Simulation summary

crystal & case & theory & remark & energy of the conduction valley at L relative to the band edge (undoped host) [eV] & change on doping in the energy of the conduction valley at L relative to the band edge [eV] & energy of the conduction valley at Γ relative to the band edge (undoped host) [eV] & change on doping in the energy of the conduction valley at Γ relative to the band edge [eV] \\
\hline
Be-doped GaP (F-43m, 3.9×10²⁰ cm⁻³, 1.56% of Ga sites substituted) & without spin-orbit coupling, periodic arrangement of neutral dopant atoms, undoped bulk r2SCAN cell dimensions & LAK on r2SCAN geometries & not checked against measurements & 0.229 & -0.004 & 0.660 & -0.006 \\